Calculated properties

## Mg2O8P2Sr (P-3)
DD-r²SCANH results
calculated min. direct gap: 9.190 eV

## ordered SrGaAlTe0.5S3.5 (Cm)
r2SCAN meta-GGA results
calculated electronic band gap: 3.2 eV

## ordered Zn0.5Cd0.5AlCl4 (P1)
optB88-vdW results
conduction-band effective mass: 0.72 m0

## ordered Nb0.5Ta0.5SiC2 (P3m1), -0.8% uniaxial strain along [11-20]
PET-OMAD-S (machine-learned potential) results
lowest optical-branch frequency at the BZ center (negative for an imaginary mode): 68.98 cm^-1

## CN2NbTa2 (Ama2)
HSE06 hybrid DFT results
volume: 12 A^3/atom

## ScAu3Al2 (P4/mmm)
HSE06 hybrid DFT results
calculated electronic band gap: 0.0 eV

## PtS4Sn (P-3m1), at 0.5 GPa
HSE06+D3(BJ) results
calculated electronic band gap: 1.5 eV

## InGa6P7 (I-4m2)
r2SCAN meta-GGA results
density ρ: 4.239 g/cm^3
average nearest-neighbor distance: 2.378 Å
a-axis lattice constant: 3.896 Å
lattice constant c: 38.70 Å
mean distance between the phosphorus site and the 4 closest atoms: 2.390 Å

## NbO9TiW (P3m1), on the lattice of NbWIrO9
r2SCAN meta-GGA results
remark: doubtful
near-Fermi-level density of states (DOS, window half-width ≈ 0.4 eV): 0.402 states/eV per atom
largest atomic spin magnetic moment: 0.555 μB

## Be3CdMg2Se6 (C2)
TM results
conduction-band effective mass: 0.23 m0

## cubic cesium potassium antimonide, -1% biaxial strain in the (001) plane
HSE06 hybrid DFT results
calculated min. direct gap: 1.632 eV
experiment: CsK2Sb (cubic, AlCu2Mn type, Fm-3m): band gap = 1.0 eV (p-type)

## CuPdSr2 (R3m), -2% biaxial strain in the (11-20) plane
r2SCAN meta-GGA results
volume: 31 A^3/atom